Crystal; Space group; System; Method; Surface energy [J/m²]
Co1 Mn3; I4/mmm; (101) surface, a half-occupied layer of Mn termination above Mn, Mn and Co; r2SCAN; 2.18
O8 Sc1 Se2 V1; P21/c; (011) surface, a half-occupied layer of O termination above Se, O, O, a half-occupied layer of O and ScO; r2SCAN; 0.36
In3 Sr5; I4/mcm; (001) surface, a half-occupied layer of In termination above 2 Sr; r2SCAN; 0.48
Li2 Sr3; P42/mnm; (001) surface, a half-occupied layer of Sr termination above Li; r2SCAN; 0.48
Bi2 Ca1 O6; P42/mnm; (001) surface, a half-occupied layer of CaO2 termination above Bi; r2SCAN; 1.06
BiAsO4; P21/c; (011) surface, ending in O over O and BiAs; r2SCAN; 0.43
NiMnO2F2; P2/c; (100) surface, ending in half a plane of F over half a plane of Ni, half a plane of F and O; r2SCAN+U; 1.10
orthorhombic SiS2; Ibam; (100) surface, ending in S over Si; r2SCAN+rVV10; 0.13
ordered GeTe0.5Se0.5; Pmc21; (010) surface, GeTe termination above GeSe; r2SCAN+rVV10; 0.30
F5 K2 Pd1 Rb1; P4/mbm; (100) surface, K termination above 2 F; r2SCAN; 0.36
Ca2 In1 Pd2; C2/c; (001) surface, a half-occupied layer of In termination above Ca; r2SCAN; 1.02
Al1 As3 In2; I-4m2; (116) surface, Al1 As3 In2 termination above Al1 As3 In2; r2SCAN+rVV10; 0.77